## SrIn5 (#191)
PBEsol results
out-of-plane (c-axis) ρλ product: 16.92 10⁻¹⁶ Ω m²